First-principles data

Within r²SCAN+SOC, the (010) surface of NbPtGe (space group Pnma) (7.9 Å film) is found to have a surface energy of 2.0 J/m2. Within MACE-MPA-0 (machine-learned potential), the (0 0 1) facet of NaTlO2 (space group I4_1/amd) (9.4-Å-thick slab) is found to have a surface energy of 0.8 J/m2. Within mBEEF, the (1 1 0) facet of Ti4RuAg (space group P4/mmm) (4.2-Å-thick slab) (remark: doubtful: it includes the strain energy of another functional's geometry) is found to have a surface energy of 2.0 J/m2. Within r²SCAN+SOC, the (100) surface of NaBaAgSnSe4 (space group I-4) (7.4 Å film) is found to have a surface energy of 0.3 J/m2.